Computed values

Ga(N) in silver tetracyanoborate (space group P-43m) (substitution level 1/16) was studied in DFT (LDA), where its net spin moment of the cell equals 2 μB and its largest spin moment on one atom equals 1.618 μB. SrCuBi (space group P-6m2) was studied in TM (remark: doubtful: it includes the strain energy of another functional's geometry), where its formation energy equals -0.46 eV per atom. Within DFT-HSE06, the (010) surface of NiAuSn2 (space group Pmmn) (9.0 Å thin film) (remark: doubtful: it includes the strain energy of another functional's geometry) is found to have a surface energy of 0.71 J/m². Within DFT-r2SCAN, ZrTiSn (space group P4/nmm) is found to have a lattice constant a of 4.027 Å, a lattice constant c of 7.754 Å, a density of 6.808 g/cm³, a mean distance to the nearest neighbour of 2.881 Å and a shortest distance between two atoms of 2.848 Å. A neutral H interstitial in Ca2PdIn (space group P4/mmm) (32-atom cell) was studied in vdW-DF3-opt2, where its density of states within about 0.4 eV of the Fermi level equals 0.525 states/eV per atom. SrCa2Al (space group P4mm) was studied in AM05, where its density of states within about 0.2 eV of the Fermi level equals 0.831 states/eV per atom and its mean Fermi velocity equals 3.812 10⁵ m/s. The (110) surface of ZrTi4Co (space group P4/mmm) (6.3 Å film) was studied in DFT-HSE06 (remark: doubtful: it includes the strain energy of another functional's geometry), where its surface energy equals 1.81 J/m². Within DFT-r2SCAN, B(N) (next to 6 W) in V2W3C2N3 (space group P3m1) (substitution level 1/12) is found to have a lattice constant a of 2.855 Å, a lattice constant c of 13.79 Å, a mean distance from the doped site to its 6 nearest neighbours of 2.195 Å and a change in volume per atom of 0.510 %. V(B)^0 in PbGaBO4 (space group Pnma) (28-site supercell, all Δμ = 0 relative to the elemental phases) was studied in SOGGA (remark: doubtful: it includes the strain energy of another functional's geometry), where its formation energy equals 10.51 eV. Within HLE17, In(Mg) in Mg4YPt2 (space group P4_2/mnm) (substitution level 1/32) is found to have a density of states within about 0.4 eV of the Fermi level of 0.537 states/eV per atom. HfTaTi2Se8 (space group Cm) was studied in HSE06+D3(BJ) (remark: doubtful: it includes the strain energy of another functional's geometry), where its formation energy equals -1.21 eV per atom. Within r²SCAN+SOC, the (110) surface of IrRhGe4 (space group I4_1/amd) (8.3 Å thin film) is found to have a density of states within about 0.2 eV of the Fermi level of 0.489 states/eV per atom.